Simulation summary

We ran PBEsol on rescaled r²SCAN geometries on the O_i–S_Ru defect pair in ruthenium (Ru) (P6<sub>3</sub>/mmc) (supercell of 96 sites, d<sub>pair</sub> = 3.34 Å, no host neighbors in common, CN(O–Ru) = 4) (remark: not checked against measurements; the interaction reaches far, so further shells and periodic images may matter) and found that its binding energy (positive for attraction) is 0.308 eV.